{"formula": "Sc2InAlN4", "sg": "Pmmm", "case": "neutral In-on-Sc antisite, 32-atom cell", "xc": "PBE", "mean outward shift of the defect site's first shell of neighbours [Å]": 0.046, "largest shift of a host atom [Å]": 0.176}
{"formula": "NiCuAl3", "sg": "P3m1", "case": "(11-20) surface, 6.1 Å film", "xc": "PBEsol", "work function [eV]": 4.6}
{"formula": "NbPdSi (001)", "sg": "#62", "case": "3.7 Å thick layer", "xc": "PBEsol", "mean distance to the nearest neighbour [Å]": 2.452, "distance between the film's outermost nuclei [Å]": 2.158, "shortest distance between two atoms [Å]": 2.385}
{"formula": "TaMoS2Se2", "sg": "P3m1", "xc": "LDA", "density of states within about 0.4 eV of the Fermi level [states/eV per atom]": 0.362}